{"compound": "TaNb3O10", "space_group": "P1", "system": "neutral oxygen monovacancy (V_O) (site 10 of 10), simulation box of 28 atoms", "method": "r²SCAN", "calculated widest gap near the Fermi level [eV]": 1.702, "calculated gap between filled and empty levels [eV]": 0.597}
{"compound": "(110)-oriented MgTiIrGa surface", "space_group": "F-43m", "system": "t_film = 10.9 Å", "method": "GGA-PBEsol", "surface energy [J/m2]": 1.81}
{"compound": "PtPdNi2", "system": "(11-20) surface slab, roughly 8 Å in thickness, outermost Pd sites occupied by Co", "method": "HSE", "net magnetic moment [μB/atom]": 0.82}
{"compound": "Ga2TeS", "space_group": "Cm", "method": "rev-vdW-DF2", "shear modulus (Hill average) [GPa]": 16.65, "Young's modulus (Hill average) [GPa]": 41.81, "Poisson's ratio (Hill average)": 0.255}
{"compound": "Al3Ga3P5As", "space_group": "P1", "method": "GFN1-xTB (tight binding)", "shear modulus (Hill average) [GPa]": 35.77, "Young's modulus (Hill average) [GPa]": 90.35, "highest zone-centre vibration of the computed cell [cm⁻¹]": 394.4, "energy of mixing from Ga6P5As and Al6P5As in the C2 structure [meV/atom]": -44.02, "Poisson's ratio (Hill average)": 0.263, "Vickers hardness (empirical estimate) [GPa]": 5.402}
{"compound": "TiPd2Sn", "space_group": "I4/mmm", "system": "(100) surface, 6.4 Å film", "method": "r2SCAN+D3(BJ)-ATM", "work function [eV]": 4.43}
{"compound": "Mg4CuO5", "space_group": "I4/mmm", "system": "silver substituting for copper (Ag_Cu), substitution level 1/5", "method": "r²SCAN", "density of states within about 0.4 eV of the Fermi level [states/eV per atom]": 0.097, "spin polarisation near the Fermi level [%]": -49.56, "net spin moment of the cell [μB]": 4.908, "largest spin moment on one atom [μB]": 0.713}
{"compound": "Hg2Zn4S5Se", "space_group": "P3m1", "system": "neutral zinc monovacancy (V_Zn) (site 2 of 4), simulation box of 36 atoms", "method": "r2SCAN+D3(BJ)-ATM", "calculated widest gap near the Fermi level [eV]": 1.001, "calculated gap between filled and empty levels [eV]": 0.000}
{"compound": "Ir2RhSn4", "space_group": "P1", "method": "GGA-PBEsol", "density of states within about 0.4 eV of the Fermi level [states/eV per atom]": 0.551, "energy of mixing from Rh3Sn4 and Ir3Sn4 in the C2/m structure [meV/atom]": -2.825}
{"compound": "(110)-oriented ScW surface", "space_group": "P4/nmm", "system": "t_film = 9.1 Å", "method": "r2SCAN+SOC", "remark": "doubtful: it includes the strain energy of another functional's geometry", "surface energy [J/m2]": 1.84}
{"compound": "Mg4Pd2Ag3", "space_group": "P-3m1", "method": "r²SCAN", "formation energy [eV/atom]": -0.38}
{"compound": "Ti2Pd2In", "system": "(100) surface slab, approximately 11 Å thick, indexed in the unit cell of the ordered structure", "method": "r²SCAN", "remark": "doubtful: the cells may be in different spin or electronic states, so their differences needn't come from the stated change", "work function [eV]": 3.90}
{"compound": "Sr3PbO4", "space_group": "Pm-3m", "method": "SevenNet-0 (machine-learned potential)", "formation energy [eV/atom]": -2.32}
{"compound": "Cu2O", "space_group": "Pn-3m", "system": "Cr substituting for Cu, 1 in 16", "method": "CAM-B3LYP", "calculated widest gap near the Fermi level [eV]": 3.880, "calculated gap between filled and empty levels [eV]": 3.880, "net spin moment of the cell [μB]": 5, "largest spin moment on one atom [μB]": 4.004, "lab value": "undoped Cu2O (Pn-3m): band gap 2.17 eV (300 K, direct)"}
{"compound": "(101)-oriented Ti4VGa3 surface", "space_group": "I4/mcm", "system": "t_film = 11.0 Å", "method": "r²SCAN", "remark": "doubtful", "density of states within about 0.2 eV of the Fermi level [states/eV per atom]": 0.665, "spin polarisation near the Fermi level [%]": 9.22, "largest spin moment on one atom [μB]": 1.982}
{"compound": "(001)-oriented BaLa2SnO6 surface", "space_group": "P2_1/c", "system": "t_film = 13.1 Å", "method": "r²SCAN", "electron affinity [eV]": 0.80}
{"compound": "In2Ga5P3Sb4", "space_group": "R3m", "method": "GAM", "shear modulus (Hill average) [GPa]": 31.05, "Young's modulus (Hill average) [GPa]": 76.02, "elastic constant C11 [GPa]": 90.98, "elastic constant C12 [GPa]": 26.72, "elastic constant C13 [GPa]": 19.06}
{"compound": "Mo2SSe3", "space_group": "P3m1", "system": "neutral sulfur monovacancy (V_S), 24-site supercell, all Δμ = 0 relative to the elemental phases", "method": "LDA", "remark": "doubtful: it includes the strain energy of another functional's geometry", "formation energy [eV]": 3.85}
{"compound": "LiAgScAlSe4", "space_group": "I-4", "method": "GGA-PBEsol", "formation energy [eV/atom]": -0.98}
{"compound": "Ta2AlC", "space_group": "R3m", "system": "neutral Ta interstitial, 28-atom cell, from the pure elements", "method": "r2SCAN+SOC", "remark": "doubtful: it includes the strain energy of another functional's geometry", "formation energy [eV]": 2.94}
{"compound": "LiCu6Al", "space_group": "Amm2", "method": "r²SCAN", "density of states within about 0.4 eV of the Fermi level [states/eV per atom]": 0.252}
{"compound": "InGaZnO4", "space_group": "R3m", "system": "Ca substituting for In, 1 in 4", "method": "DD-RSH-CAM", "calculated widest gap near the Fermi level [eV]": 3.403, "calculated gap between filled and empty levels [eV]": 0.000, "net spin moment of the cell [μB]": 1, "largest spin moment on one atom [μB]": 0.123, "lab value": "undoped InGaZnO4 (R-3m): band gap 3.5 eV (single crystal)"}
{"compound": "Ta4FeCo", "space_group": "I422", "method": "SevenNet-0 (machine-learned potential)", "formation energy [eV/atom]": -0.27}
{"compound": "(110)-oriented Hf3Ru2Ir surface", "space_group": "P4/mmm", "system": "t_film = 9.2 Å", "method": "rev-vdW-DF2", "remark": "doubtful: it includes the strain energy of another functional's geometry", "surface energy [J/m2]": 2.23}
{"compound": "BaCuAgO2", "space_group": "C2/c", "method": "MS2", "remark": "doubtful: it includes the strain energy of another functional's geometry", "formation energy [eV/atom]": -1.32}
{"compound": "Fe5Ge3", "space_group": "Im-3m", "method": "rVV10", "Poisson's ratio (Hill average)": 0.332, "longitudinal speed of sound in a polycrystal [km/s]": 5.822, "transverse speed of sound in a polycrystal [km/s]": 2.917, "elastic Debye temperature [K]": 426.5}
{"compound": "Ba2MgAl3Ge4", "space_group": "C222", "system": "Cd substituting for Al (5-fold site), 1 in 9", "method": "SOGGA", "density of states within about 0.4 eV of the Fermi level [states/eV per atom]": 0.303}
{"compound": "Na2LaO6I", "space_group": "R-3", "system": "Ba substituting for La, 1 in 7", "method": "DD-RSH-CAM", "remark": "doubtful: the k-mesh, or the interpolation on it, may be too coarse", "calculated widest gap near the Fermi level [eV]": 5.559}
{"compound": "(110)-oriented Ir2Co2NiAl5 surface", "space_group": "P2/m", "system": "t_film = 5.3 Å", "method": "r²SCAN", "mean distance to the nearest neighbour [Å]": 2.416, "distance between the film's outermost nuclei [Å]": 4.549, "shortest distance between two atoms [Å]": 2.316}
{"compound": "tetragonal SrTiO3", "system": "yttrium substituting for strontium (Y_Sr), substitution level 1/8", "method": "HISS", "remark": "doubtful", "net spin moment of the cell [μB]": 0.500, "largest spin moment on one atom [μB]": 0.054}
{"compound": "BaScCuSe3", "space_group": "P2_1/m", "method": "LDA", "remark": "doubtful: it includes the strain energy of another functional's geometry", "formation energy [eV/atom]": -1.57}
{"compound": "MgHf2C", "space_group": "R3m", "method": "r2SCAN+SOC", "density of states within about 0.2 eV of the Fermi level [states/eV per atom]": 0.579, "mean Fermi velocity [10⁵ m/s]": 3.656}